## H_O in the TiN(001)/m-ZrO2(010)/TiN(001) stack, 1.8 Å from the electrode's outer plane at interface 1, at a site bonded to 1 Ti + 2 Zr, 9.2×10¹³ per cm²
PBEsol results
remark: one site in one model; the oxide holds a little charge at the Fermi level; only its sign was checked against measurements
electron Schottky barrier shift (positive if the effective work function rises): -0.04 eV

## the gas-phase reaction MoO2(tBu-amd)2 + H2 → MoO2H(tBu-amd) + HtBu-amd, tBu-amd: N,N'-di-tert-butylacetamidinato
ωB97M-V//PBE0-D3(BJ) results
remark: not checked against measurements
heat of reaction at 298 K (ΔH, negative if exothermic): 37.9 kJ mol⁻¹
Δ_rG (298 K, 1 bar): 3 kJ mol⁻¹
Δ_rG (500 K, 1 bar): -21 kJ mol⁻¹
Δ_rG (700 K, 1 bar): -45 kJ mol⁻¹

## single W adatom on suspended single-layer 1H-MoS2 containing one S vacancy in its upper face, at 2% biaxial tension
HSE06+rVV10 on r2SCAN+rVV10 geometries results
remark: the same calculation in r2SCAN+rVV10 missed its lab check
binding energy at the most stable site, relative to the free atom (positive = bound): 5.45 eV
relative energy of the permeation transition state (reference: isolated atom): -3.20 eV
relative energy of the deepest site (zero: adatom on pristine sheet): -1.13 eV
energy relative to an adatom on the pristine sheet at the transition state for passing through: 1.11 eV

## SiHF2 adsorbed on the Rh (111) facet
optB88-vdW//rev-vdW-DF2 results
remark: the same calculation in rev-vdW-DF2 missed its lab check
formation energy relative to HF(g), SiH4(g) and H2(g): -3.69 eV

## IrOI + O⁺ + 2e⁻ channel in the electron ionization of gas-phase IrO2I
PBE0-D3(BJ)//ωB97X-D3(BJ) results
remark: not checked against measurements; includes a large, rough spin-orbit shift; a ground state's spin is unsure
thermodynamic threshold energy at 0 K: 18.92 eV

## gaseous MoCpMe, name: (cyclopentadienyl)(methyl)molybdenum
B2GP-PLYP-D3(BJ)//ωB97X-D3(BJ) results
electronic energy difference E(quintet) − E(triplet): 0.43 eV

## free-standing monolayer h-BN with a four-atom hole (one N and its three neighbours) whose 6 rim atoms are O-substituted, plus one adsorbed Fe atom, where it lands
r2SCAN+rVV10 results
Q_B(Fe): 0.22 e
Hirshfeld spin moment of Fe: 3.95 Bohr magnetons
total magnetic moment: 4 Bohr magnetons
nearest-neighbor Fe–O distance: 2.11 Å
nearest-neighbor Fe–B distance: 2.47 Å

## TiCl4 on the bare (110) surface of rutile TiO2, coverage 0.87 per nm², reacted: split into TiCl2 (on O) and 2 × Cl (on Ti), 2 Ti-Cl bonds opened
rev-vdW-DF2//r2SCAN+rVV10 results
remark: not checked against measurements; depends on the slab's thickness; other products may be lower
reaction energy for chemisorption from the gas, with reaction at the surface (negative = exothermic): -1.72 eV

## O atom loss from gaseous PtO(OH)2 to form Pt(OH)2
ωB97M-V//ωB97X-D3(BJ) results
remark: not checked against measurements; unsure, as CCSD(T) disagrees; a ground state's spin is unsure
ΔE_diss(0 K): 2.81 eV

## glassy InGaZnO4, O atom (bonded to 1 In and 2 Zn; 2.83 Å from the defect) at an O vacancy holding one H (charge -1; as H on metal; the missing O was bonded to 3 In and 1 Ga; nearest metals Ga at 2.0 Å, Ga at 2.2 Å, In at 2.3 Å, In at 2.3 Å and In at 2.9 Å)
LAK on r2SCAN geometries results
remark: such values missed their lab check; a learned potential made the glass; metals trap two of the electrons, and in HSE06 such forms are almost never as stable as charge +1; includes a lasting rearrangement of the glass; the sign means little, as η is near 1
¹⁷O quadrupole coupling constant (C_Q): -3.65 MHz

## monoclinic (P21/c) HfO2, clamped to the polar phase's (011) plane at -3% biaxial strain, in its own lowest orientation
HSE06 on r2SCAN+rVV10 geometries results
remark: not checked against measurements
ΔE relative to the polar Pca2_1 film: -144.2 meV per formula unit

## H interstitial in amorphous In-Ga-O (In:Ga = 3:1), 180-atom sample no. 4, Fermi level at the conduction band minimum, against ½H2
r2SCAN results
remark: a learned potential made the glass; not checked against measurements
formation energy at the most stable site in charge state +1: -1.32 eV
formation energy E_f at the most favorable site for charge -1, with the -1 state restricted to the hydride: 1.27 eV

## 1H-NbS2 monolayer, free-standing, with one top-side S point vacancy and one Pt atom, where it lands from above
rev-vdW-DF2 results
remark: the same calculation in r2SCAN+rVV10 missed its lab check
height above the mid-plane of the sheet: 1.58 Å

## tetragonal (P42/nmc) Hf0.5Zr0.5O2 with N on 9.38% of the anion sites and compensating vacancies on 4.69% of the O sites, stress-free, one quasi-random Hf16Zr16O55N6 cell
LDA results
remark: not checked against measurements
shortest edge length of the pseudo-cubic unit cell: 5.022 Å
intermediate pseudocubic lattice constant: 5.030 Å
longest pseudocubic axis: 5.067 Å

## clean (100) surface of TiN, reaction RuO4 → RuO4* (between the inhibitors) at a full inhibitor layer of acetylacetone (enol) (bound by Hacac → C5H7O2* + ½ H2; 3.4 per nm²), 1.78 nm² cell
r2SCAN+rVV10 results
remark: not checked against measurements; the top may be a constrained point on the way into the layer
transition-state level, with the zero of energy at the separated reactants: -0.87 eV

## In on Sn's site in free-standing monolayer SnS (puckered)
rev-vdW-DF2 results
remark: not checked against measurements
neutral defect formation energy (solid indium and α-tin references): 0.59 eV

## reaction Al(acac)(CH3)2* → Al(acac)(CH3)* + CH3* on Al-terminated θ-CuAl2(001), acac: acetylacetonate
rev-vdW-DF2 results
length of the breaking Al-C bond in the transition state: 2.72 Å
abs(ν_imag) at the TS, rigid slab: 102 cm^-1
total net Bader charge of the adsorbed species in the TS geometry: -2.19 e
ΔZPE‡ (forward): -0.01 eV

## gaseous Ir(HCOO)F5
ωB97M-V//ωB97X-D3(BJ) results
remark: the doublet is spin-contaminated, so the true gap may be twice this; strong spin-orbit coupling is left out
energy of the doublet relative to the quartet: 30.4 kJ/mol

## bare (110) face of NiAl vs. amorphous SiO2 with 4.1 OH per nm², initial uptake of Mo(CO)6 with no inhibitor, precursor at 10 Pa
transition-state theory on r2SCAN+rVV10 (no better than guessing on published processes) results
remark: this method missed its lab check on sticking probabilities; first steps on ideal surfaces, not a film's selectivity; one patch of a glass that a learned potential made; the limits are for a further step that takes 1 s or no time; the slab has a lower form; this approach missed its lab check on selectivity
lower-bound log₁₀ uptake-rate ratio, NiAl(110)/SiO2, at 350 °C: 4.6
upper limit of log10 of the uptake rate on NiAl(110) over that on SiO2 at 350 °C: 7.9

## tetragonal-phase Hf0.5Zr0.5O2 (P42/nmc) with substitutional nitrogen on 3.12% of the anion sublattice and 1.56% of oxygen sites left empty as compensating vacancies, stress-free, one quasi-random Hf16Zr16O61N2 cell
r2SCAN+rVV10 results
mean Born effective charge on Hf atoms: 5.29 e
mean Born effective charge on Zr atoms: 5.37 e
mean Born effective charge on O atoms: -2.69 e
mean Born effective charge on N atoms: -3.29 e

## dissociation of adsorbed COOH into adsorbed CO2 and H on Ru(10-11)
harmonic transition-state theory on optB88-vdW//rev-vdW-DF2 results
remark: the same calculation in rev-vdW-DF2 missed its lab check on barriers
log10(k_f/s⁻¹) at 200 °C: 6.4
log10(k_f/s⁻¹) at 300 °C: 7.7
log10(k_f/s⁻¹) at 400 °C: 8.6
lg(k_rev/s⁻¹) at 300 °C, site-normalised, unit coverages: 4.3

## amorphous SiO2 film surface with an areal OH density of 4.1/nm², reaction EtOH → OEt* + H* (by O-H scission, opening one of the surface's Si-O bonds; EtOH = ethanol), 1.45 nm² cell
r2SCAN+rVV10 results
remark: one patch of a glass that a learned potential made; the slab has a lower form
net Bader charge of the reacting Si atom at the TS: 3.35 e
net Bader charge of the reacting H atom at the TS: 0.66 e

## Mo(PF) adsorbed on the Mo (110) facet
optB88-vdW//rev-vdW-DF2 results
remark: the same calculation in rev-vdW-DF2 missed its lab check; some starts fell apart, so it may be short-lived
E_form using solid Mo and HF, PH3 and H2 gases as references: -1.57 eV

## the reaction Pt(CH3)(CO)2* → Pt(CH3)(CO)* + CO* on Si-terminated PtSi(011) (axes b < a < c)
RPBE//rev-vdW-DF2 results
activation energy from the adsorbed reactant: 0.33 eV